First-principles data

orthorhombic LaNiAg intermetallic (Cmcm, orthorhombic), (111) facet, nonmagnetic calculation by DFT (r2SCAN) -> work function 3.03 eV
hexagonal ScBe₅ intermetallic (P6/mmm, hexagonal), (20-21) facet by DFT (r2SCAN) -> work function 4.23 eV